r²SCAN ΔSCF on r²SCAN+rVV10 geometries predicts that a Hf atom (in C11H24HfN3; bonded to 3 N and 5 C, and to O of the surface) of reacted HfCp(NMe2)3 (turned into C11H24HfN3 (with H from the slab, on Hf and O)) on hydroxylated m-HfO$_{2}$(001) slab with 7.6 bridge-bonded OH per nm² of surface (coverage 0.95 per nm²) (remark: not checked against measurements; other products may be lower; less sure for a transition metal in a compound) has a core-level Hf 4f7/2 binding-energy shift (relative to Hf bonded to 3 N and 5 C in gaseous HfCp(NMe2)3) of 1.35 eV, an initial-state part of the Hf 4f7/2 shift (relative to Hf bonded to 3 N and 5 C in gaseous HfCp(NMe2)3) of 2.38 eV and a final-state (screening) part of the Hf 4f7/2 shift (relative to Hf bonded to 3 N and 5 C in gaseous HfCp(NMe2)3) of -1.03 eV.